Formula  Symmetry  System  Method  Volume per atom [Å³/atom]
YInAlGaO6  R3  -0.5% biaxial strain in the (0001) plane  GGA-PBEsol  10.6